Q: What does r2SCAN+rVV10 give for BeBiI4 (P422)?
A: The atomic volume is 38.0 Å3/atom.

Task: estimate the HSE06 with spin-orbit coupling result for BiPbSbTe4 (R-3m).
Answer: calculated energy band gap 0.17 eV

Task: estimate the r2SCAN result for CoNiSi (Pnma).
Answer: atomic volume 10.6 Å3/atom

Q: What does PBE give for B2MnTa2 (P4/mbm)?
A: The maximum on-site magnetic moment is 0.62 μ_B, the magnetization is 0.00 T, the abs(P(EF)) is 0.0 % and the energy by which FM order is favored over the best competing order is -1 meV per magnetic atom.

Task: estimate the r2SCAN result for AgGa5Gd3 (R32).
Answer: atomic volume 21.2 Å3/atom

Task: estimate the PBE0 result for potassium hexafluoroiodate (F-43m).
Answer: atomic volume 21.9 Å3/atom

Task: estimate the r2SCAN+D4 result for copper metasilicate (Pmma).
Answer: ρ 4.11 g/cm^3

Q: What does r2SCAN give for ZrCoAl5 (P4/mmm)?
A: The magnetic moment per atom is 0.00 Bohr magnetons per atom.

Task: estimate the r2SCAN result for Cs2F6InLu (Fm-3m).
Answer: atomic volume 21.5 Å3/atom

Task: estimate the r2SCAN+U result for Cr2F6Rb (F222).
Answer: atomic volume 17.6 Å3/atom

Q: What does r2SCAN+U give for F6K2LiV (Fm-3m)?
A: The calculated minimum vertical gap between the valence and conduction bands is 1.83 eV.

Task: estimate the HSE06 result for VO (P63/mmc).
Answer: calculated minimum vertical gap between the valence and conduction bands 3.50 eV